First-principles data

Compound; System; Method; Average F–Cd bond length (2 bonds of the defect F, 64-site supercell, single k-point) [Å]
cubic cadmium telluride; fluorine-vacancy pair (F_Te–V_Cd), defect charge -1, Cs point symmetry; RPBE at r2SCAN's lattice; 2.268